GGA-PBEsol gives C1 N1 Nb1 Zr1 (P4/mmm) a density of states N(E) averaged over approximately EF ± 0.2 eV of 0.359 states/eV per atom, an average vF of 7.824 10⁵ m/s, an arithmetic mean of the Voigt and Reuss shear moduli of 186.3 GPa, a Hill-averaged Young's modulus of 460.2 GPa, a second-order elastic constant C11 of 546.0 GPa and a second-order elastic constant C12 of 239.3 GPa.
r2SCAN+rVV10 predicts that Zr2S3Te (P3m1) has a density of states N(E) averaged over approximately EF ± 0.2 eV of 0.438 states/eV per atom.
GGA-PBEsol predicts that Co1 Pt1 Si2 (P21) (+2.25% biaxial strain in (010), no Poisson relaxation) has a density of states N(E) averaged over approximately EF ± 0.2 eV of 0.414 states/eV per atom, a strain energy of 15.65 meV atom⁻¹ and a mean in-plane stress σ∥ (positive = tensile) of 8.387 GPa.
GGA-PBEsol predicts that Co3 Fe1 Ni3 Pt1 (P-4m2) has a density of states N(E) averaged over approximately EF ± 0.2 eV of 1.025 states/eV per atom, a spin polarization near EF of -61.99 % and a maximum local spin moment of 2.666 Bohr magnetons.